First-principles data

CdSn₂Se₂Te [P3m1, no. 156], biaxial ε∥ = -1.5%, (0001) plane by PET-MAD-S 1.6 (machine-learned potential) → strain energy per atom 2.883 meV atom⁻¹, average in-plane stress (tensile positive) -1.116 GPa
InGa₅B₂Sb₈ [R3m, no. 160], -3% uniaxial deformation along [112̄0], cell otherwise fixed by r2SCAN → strain energy per atom 8.559 meV atom⁻¹, uniaxial tensile stress (negative in compression) -3.502 GPa
Sb₂Se₂Te [R3m, no. 160], under uniaxial strain of -1.2% in the [11̄00] direction by SevenNet-l3i5+D3(BJ) (machine-learned potential) → strain energy per atom 0.455 meV atom⁻¹, uniaxial tensile stress (negative in compression) -0.434 GPa
Pd₄Au [Immm, no. 71], biaxial ε∥ = +0.5%, (010) plane by EAM (force field) → strain energy per atom 0.274 meV atom⁻¹, average in-plane stress (tensile positive) 0.568 GPa
Y₂TeSeF₂ [C2/m, no. 12], biaxial ε∥ = -0.5%, (010) plane by LDA → strain energy per atom 0.533 meV atom⁻¹, average in-plane stress (tensile positive) -0.803 GPa
ordered Hg₀.₂Zn₀.₈S [I4̄, no. 82], biaxial ε∥ = -0.8%, (001) plane by PBEsol → strain energy per atom 0.673 meV atom⁻¹, average in-plane stress (tensile positive) -0.669 GPa
BeMg₂Zn₂Te₅ [R3m, no. 160], under uniaxial strain of +1.2% in the [11̄00] direction by r2SCAN → strain energy per atom 0.730 meV atom⁻¹, uniaxial tensile stress (negative in compression) 0.663 GPa
MgO [Fm-3m], +2.25% uniaxial strain along [111] by optPBE-vdW → strain energy per atom 4.809 meV atom⁻¹, uniaxial tensile stress (negative in compression) 7.462 GPa
NbOClBr₂ [C2, no. 5], under uniaxial strain of -0.8% in the [100] direction by rVV10 → strain energy per atom 0.134 meV atom⁻¹, uniaxial tensile stress (negative in compression) -0.219 GPa
pyrochlore Lu₂V₂O₇, under uniaxial strain of -1.2% in the [110] direction by MACE-MPA-0 (machine-learned potential) → strain energy per atom 1.114 meV atom⁻¹, uniaxial tensile stress (negative in compression) -2.645 GPa
La₄Pd₂Zn₂BC [I4/mmm, no. 139], under uniaxial strain of -2.4% in the [100] direction by PET-MAD-S 1.6 (machine-learned potential) → strain energy per atom 1.421 meV atom⁻¹, uniaxial tensile stress (negative in compression) -0.881 GPa
CsCl-type AuMg, biaxial ε∥ = +0.75%, (001) plane by HSE06 (remark: doubtful: the k-mesh, or the interpolation on it, may be too coarse) → strain energy per atom 0.485 meV atom⁻¹, average in-plane stress (tensile positive) 0.871 GPa
Mg2C [Fm-3m], +1.5% biaxial strain in the (001) plane by BLYP → strain energy per atom 4.966 meV atom⁻¹, average in-plane stress (tensile positive) 3.744 GPa
InAlPAs [Pmm2, no. 25], biaxial ε∥ = -3.6%, (010) plane by r2SCAN → strain energy per atom 29.26 meV atom⁻¹, average in-plane stress (tensile positive) -5.453 GPa
Cd₂Sn₂AsSb₃ [C2, no. 5], +3% uniaxial deformation along [100], cell otherwise fixed by HSE06 → strain energy per atom 6.262 meV atom⁻¹, uniaxial tensile stress (negative in compression) 2.037 GPa
Sn3Pb3S2Se4 [C2], +1% biaxial strain in the (010) plane by r²SCAN+SOC → strain energy per atom 1.579 meV atom⁻¹, average in-plane stress (tensile positive) 0.890 GPa